First-principles data

GGA-PBE predicts that La2Y2ScAl3O12 (P-4) (remark: doubtful: it includes the strain energy of another functional's geometry) has an energy of mixing from LaYAl2O6 and LaYSc2O6 in the I-42m structure of 6.855 meV/atom.